We ran r²SCAN on rock-salt LaTe (space group Fm-3m) and found that its shear modulus is 23 GPa and its Young's modulus is 62 GPa. We ran r²SCAN on K4NiO4 (space group P42/nmc) and found that its shear modulus is 18 GPa and its Young's modulus is 46 GPa.